DFT results

crystal; theory; remark; result
amorphous Hf57Ti23La20 oxide; r²SCAN+rVV10; a learned potential made the glass; "volumetric mass density 7.608 g/cc; E 126 GPa; average cation coordination 6.41; average distance between bonded atoms 2.170 Å; per-atom formation energy -3.67 eV atom⁻¹"
non-crystalline La₀.₇Zr₀.₃O₁.₀₀₄N₀.₄₃; r2SCAN meta-GGA; a learned potential made the glass; static relative permittivity 25.8
non-crystalline Si₀.₇₈Al₀.₂₂O₀.₂₉₉N₁.₀₆₁; r²SCAN with HSE06's shift; a learned potential made the glass; "calculated Tauc gap 4.82 eV; refractive index (633 nm) 1.938"
amorphous Si67Al33 oxynitride with 30% N; r²SCAN+rVV10; a learned potential made the glass; "volumetric mass density 2.758 g/cc; E 126 GPa; average cation coordination 4.05; average distance between bonded atoms 1.723 Å; per-atom formation energy -2.37 eV atom⁻¹"
non-crystalline Hf₀.₅₈Lu₀.₄₂O₀.₇₁₆N₀.₇₁₆; r²SCAN+rVV10; a learned potential made the glass; "volumetric mass density 9.747 g/cc; E 144 GPa; average cation coordination 5.59; average distance between bonded atoms 2.181 Å; per-atom formation energy -2.71 eV atom⁻¹"
non-crystalline 75TiO₂-14.4Nb₂O₅-10.6La₂O₃ (mol%); r2SCAN meta-GGA; a learned potential made the glass; static relative permittivity 28.5
non-crystalline Ge₄₉Se₂₄S₂₇; r2SCAN meta-GGA; a learned potential made the glass; static relative permittivity 17.6
amorphous Si57Ge19Al12Zr12 oxide; r2SCAN meta-GGA; a learned potential made the glass; static relative permittivity 5.45
non-crystalline 74.2SiO₂-22Al₂O₃-3.8Y₂O₃ (mol%); r²SCAN with HSE06's shift; a learned potential made the glass; "calculated Tauc gap 6.46 eV; refractive index (633 nm) 1.550"
non-crystalline Si₁₀C₉₀ (density 3.299 g/cm³); r²SCAN+rVV10; a learned potential made the glass; "E 645 GPa; mean coordination number (MCN) 3.91; average distance between bonded atoms 1.616 Å; per-atom formation energy 0.605 eV atom⁻¹; scalar pressure 13 GPa"
amorphous Si5Se50S45; r²SCAN with HSE06's shift; "a learned potential made the glass; this method failed a lab check: Tauc gap, between like materials"; calculated Tauc gap 1.75 eV
non-crystalline Si₃₀C₂₈N₄₂ (density 3.227 g/cm³); r2SCAN meta-GGA; a learned potential made the glass; static relative permittivity 12.6